DFT results

Q: What does PET-MAD-S 1.6 (machine-learned potential) give for ordered AgZnAl<sub>0.5</sub>In<sub>0.5</sub>Se<sub>3</sub> in P1?
A: The G<sub>H</sub> is 18.56 GPa, the VRH Young's modulus is 49.84 GPa, the max. Γ phonon freq. (computed cell) is 358.5 cm⁻¹, the mixing energy relative to AgZnInSe<sub>3</sub> and AgZnAlSe<sub>3</sub> in the Cm structure is 0.803 meV atom⁻¹, the ν<sub>H</sub> is 0.343 and the polycrystalline P-wave velocity is 3.821 km/s.

Q: What does SevenNet-l3i5 (machine-learned potential) give for ordered Zr<sub>1.5</sub>Ti<sub>0.5</sub>BiP in P3m1?
A: The G<sub>H</sub> is 41.45 GPa, the VRH Young's modulus is 109.6 GPa, the stiffness matrix element C11 is 152.4 GPa, the stiffness matrix element C12 is 75.41 GPa, the stiffness matrix element C13 is 84.36 GPa and the stiffness matrix element C33 is 129.1 GPa.

Task: estimate the HISS result for SnSi<sub>3</sub>GeO<sub>9</sub> in C2.
Answer: G<sub>H</sub> 67.84 GPa, VRH Young's modulus 171.2 GPa, max. Γ phonon freq. (computed cell) 1136 cm⁻¹, mixing energy relative to SnGe<sub>4</sub>O<sub>9</sub> and SnSi<sub>4</sub>O<sub>9</sub> in the C2 structure -24.55 meV atom⁻¹, ν<sub>H</sub> 0.262 and polycrystalline P-wave velocity 6.990 km/s

Task: estimate the DFT (r2SCAN) result for rubidium hafnium bromide (Rb<sub>2</sub>HfBr<sub>6</sub>) in I4/m.
Answer: G<sub>H</sub> 4.99 GPa, VRH Young's modulus 13.16 GPa, stiffness matrix element C11 22.95 GPa, stiffness matrix element C12 5.36 GPa and stiffness matrix element C13 9.73 GPa

Q: What does DFT (LDA) give for ordered K<sub>0.5</sub>Rb<sub>0.5</sub>CaAs<sub>0.5</sub>Sb<sub>0.5</sub> in P4mm?
A: The G<sub>H</sub> is 9.90 GPa, the VRH Young's modulus is 25.98 GPa, the stiffness matrix element C11 is 46.04 GPa, the stiffness matrix element C12 is 4.87 GPa and the stiffness matrix element C13 is 17.04 GPa.

Q: What does PET-OMAD-S (machine-learned potential) give for ordered Sn<sub>0.2</sub>Ge<sub>0.7</sub>Si<sub>0.1</sub> in Imm2?
A: The G<sub>H</sub> is 32.30 GPa, the VRH Young's modulus is 81.91 GPa, the ν<sub>H</sub> is 0.268, the Vickers hardness (empirical model) is 4.878 GPa, the polycrystalline P-wave velocity is 4.421 km/s and the shear sound speed (polycrystalline) is 2.490 km/s.

Task: estimate the PET-MAD-S 1.6 (machine-learned potential) result for intermetallic Ti<sub>3</sub>Ru in Cmcm.
Answer: G<sub>H</sub> 60.17 GPa, VRH Young's modulus 158.1 GPa, ν<sub>H</sub> 0.314, polycrystalline P-wave velocity 5.856 km/s, shear sound speed (polycrystalline) 3.050 km/s and Debye temperature from elastic constants 405.8 K

Task: estimate the DFT (PBEsol) result for lithium strontium copper antimonide (LiSr<sub>2</sub>CuSb<sub>2</sub>) in P-6m2.
Answer: G<sub>H</sub> 33.47 GPa, VRH Young's modulus 80.33 GPa, stiffness matrix element C11 106.1 GPa, stiffness matrix element C12 24.77 GPa and stiffness matrix element C13 24.14 GPa

Q: What does MACE-MPA-0 (machine-learned potential) give for Ag2Cu5Al in I4/mmm?
A: The G<sub>H</sub> is 41.56 GPa, the VRH Young's modulus is 111.6 GPa, the stiffness matrix element C11 is 186.6 GPa, the stiffness matrix element C12 is 59.64 GPa, the stiffness matrix element C13 is 106.6 GPa and the stiffness matrix element C33 is 144.3 GPa.

Q: What does PET-MAD-S 1.6 (machine-learned potential) give for Ba<sub>2</sub>SbH in P4/nmm?
A: The G<sub>H</sub> is 21.46 GPa, the VRH Young's modulus is 52.22 GPa, the stiffness matrix element C11 is 61.52 GPa, the stiffness matrix element C12 is 13.14 GPa, the stiffness matrix element C13 is 12.19 GPa and the stiffness matrix element C33 is 80.00 GPa.

Q: What does DFT (LDA) give for magnesium titanium fluoride (MgTiF<sub>6</sub>) in Fm-3m?
A: The G<sub>H</sub> is 46.16 GPa, the VRH Young's modulus is 119.1 GPa, the stiffness matrix element C11 is 237.3 GPa, the stiffness matrix element C12 is 23.60 GPa and the stiffness matrix element C44 is 24.21 GPa.

Task: estimate the PET-OMAD-S (machine-learned potential) result for ordered Ga<sub>0.25</sub>Al<sub>0.25</sub>In<sub>0.5</sub>Sb<sub>0.25</sub>As<sub>0.75</sub> in Pmm2.
Answer: G<sub>H</sub> 26.91 GPa, VRH Young's modulus 69.46 GPa, ν<sub>H</sub> 0.291, Vickers hardness (empirical model) 4.063 GPa, polycrystalline P-wave velocity 4.186 km/s and shear sound speed (polycrystalline) 2.273 km/s

Task: estimate the PET-MAD-S 1.6 (machine-learned potential) result for Sr<sub>2</sub>ZnO<sub>2</sub>I<sub>2</sub> in C2/m.
Answer: G<sub>H</sub> 15.77 GPa, VRH Young's modulus 41.18 GPa, ν<sub>H</sub> 0.306, polycrystalline P-wave velocity 3.346 km/s, shear sound speed (polycrystalline) 1.770 km/s and Debye temperature from elastic constants 202.0 K

Q: What does PET-MAD-S 1.6+D3(BJ) (machine-learned potential) give for Fr2CuAgTiTe4 in C222?
A: The G<sub>H</sub> is 14.38 GPa, the VRH Young's modulus is 36.02 GPa, the max. Γ phonon freq. (computed cell) is 271.2 cm⁻¹, the mixing energy relative to Fr<sub>2</sub>Cu<sub>2</sub>TiTe<sub>4</sub> and Fr<sub>2</sub>Ag<sub>2</sub>TiTe<sub>4</sub> in the C222 structure is 0.438 meV atom⁻¹, the ν<sub>H</sub> is 0.252 and the polycrystalline P-wave velocity is 2.634 km/s.

Task: estimate the PET-OMat-S (machine-learned potential) result for Mg4STe3 in Pmn21.
Answer: G<sub>H</sub> 13.91 GPa, VRH Young's modulus 37.26 GPa, ν<sub>H</sub> 0.340, polycrystalline P-wave velocity 4.100 km/s, shear sound speed (polycrystalline) 2.020 km/s and Debye temperature from elastic constants 214.5 K

Q: What does PET-MAD-S 1.6 (machine-learned potential) give for francium scandium telluride (FrScTe<sub>2</sub>) in P6<sub>3</sub>/mmc?
A: The G<sub>H</sub> is 17.43 GPa, the VRH Young's modulus is 43.82 GPa, the stiffness matrix element C11 is 52.42 GPa, the stiffness matrix element C12 is 16.11 GPa, the stiffness matrix element C13 is 18.61 GPa and the stiffness matrix element C33 is 60.02 GPa.